Simulation summary

Calculations on the reaction MoOCl4* → MoCl4* + O* on Mo(321) precovered with 10.8 O per nm² (1.11 nm² cell) with optB88-vdW//rev-vdW-DF2 (remark: the same calculation in rev-vdW-DF2 missed its lab check on clean surfaces' barriers; the layer rearranges into a higher form than its reference, and a lower one may exist; it may split as it lands; the barrier may be far too high, as the top wasn't joined to the reactant; no saddle, as the path falls straight to the products) yield a maximum energy along the proposed reaction path, relative to the adsorbed reactant of 0.63 eV.

With rev-vdW-DF2, we obtain for the reaction Al(CH3CH(CH2)CH3)3* → Al(CH3CH(CH2)CH3)2* + CH3CH(CH2)CH3* on Al-terminated θ-CuAl2(001) precovered with 1.6 CH3CH(CH2)CH3 per nm² (1.83 nm² cell) (remark: this method missed its lab check on clean surfaces' barriers; the layer rearranges into a lower form than its reference; an adsorbed state may be short-lived; it may split as it lands; counts from the reactant's rearranged layer; the top may be too high, as its layer is in a higher form than the reactant's; no saddle, as the path falls straight to the products) a maximum energy along the proposed reaction path, relative to the adsorbed reactant of 0.19 eV.